With EAM (force field), we obtain for Co4Pd3Ni3 (P3m1) a bulk modulus K of 160 GPa.
Calculations on antimony monophosphide (C2/m, monoclinic) (at p = 0.5 GPa) with TM yield a DOS near EF (about ±0.2 eV) of 0.216 states/eV per atom and a Fermi velocity averaged over the Fermi surface of 10.12 10⁵ m/s.